DFT-r2SCAN run on amorphous Ga-Zn-O with Ga:Zn = 5:1, O atom (bonded to 2 Ga and 1 Zn at 1.85 to 2.00 Å) (the higher in coupling of 2 such), quenched, defect-free, sample ID 7 (remark: such values missed their lab check; a learned potential made the glass) finished: oxygen-17 quadrupolar coupling C_Q = 5.45 MHz, η (EFG) = 0.49